First-principles data

We ran r²SCAN+rVV10 on Ag(001) on TiAl-terminated Ti3AlC(001) and found that its work of separation W_sep is 2.34 J/m2, its work of adhesion (limited to the metal's work of cohesion) is 2.34 J/m2, its θ_c is 36.3 deg and its interface spacing is 2.19 Å.